Task: estimate the r2SCAN meta-GGA result for Ba2CaWO6 (space group #87) (remark: doubtful: it includes the strain energy of another functional's geometry).
Answer: E_form -3.08 eV/atom

Q: What does revPBE+D3(BJ) give for As2Te3 (space group #12)?
A: The wavenumber of the lowest-lying optical phonon at the Brillouin zone centre (negative if imaginary) is 49.27 1/cm.